Q: What does PBEsol give for the (110) surface of RhNi4Cu4 (I4/mmm) (10.7 Å film)?
A: The electronic DOS in a window of about ±0.2 eV centered on the Fermi energy is 1.390 states/eV per atom, the spin polarization around the Fermi energy is -39.42 % and the maximum atom-resolved spin moment is 0.541 μ_B.

Q: What does r2SCAN give for P substituting for Al in Al2O3 (Pbcn) (1 in 16)?
A: The ΔE_sub is 6.7 eV.